Compound; Space group; System; Theory; Result
ZnSiF6; R-3, No. 148; -; r²SCAN; "mass density 3.87 g/cc; cohesive energy of the solid 4.51 eV per atom"
WNbGaO6; Cc, No. 9; -; r²SCAN+U; ΔH_f -2.27 eV per atom
AlAgGeS4; I-4, No. 82; -; HSE06; atomic volume 23.0 Å³/atom
LuNi3Cu2; R3m; -; r²SCAN; incompressibility 158 GPa
ZrK2O3; C2/m, No. 12; -; r²SCAN; "self-trapping energy of the electron polaron 0.60 eV; energy of the self-trapped electron level below the conduction band edge 1.73 eV; depth of the self-trapped electron level on Zr 1.73 eV"
MoLa6O12; R-3, No. 148; interstitial H; r²SCAN, against HSE06's band edges; "donor CTL below the CB minimum 1.06 eV; deepest defect transition level, from the nearer of the VBM and CBM 1.06 eV; defect formation energy of the +1 hydrogen interstitial at the valence band edge with respect to gaseous H2 -2.08 eV"
Cu16Mg6Si7; Fm-3m, No. 225; slab: large; r²SCAN; "E_ad of Cl using r²SCAN -1.93 eV; r2SCAN-calculated adsorption energy E_ads for OH -1.48 eV; r²SCAN adsorption energy difference ΔE_Cl − ΔE_OH -0.45 eV"
BeCdTe2; Pna2_1, No. 33; -; r²SCAN+rVV10; "minimum directional electron effective mass 0.19 m0; effective electron mass m_n* in the direction of largest mass 1.37 m0; splitting between the lowest and next conduction bands at the conduction band minimum 0.02 eV; minimum interband spacing to the next-higher band over near-edge electron states 0.00 eV; energy separation between the CBM and the opposite-spin conduction band edge 0.00 eV; smallest principal effective mass of holes 0.50 m0"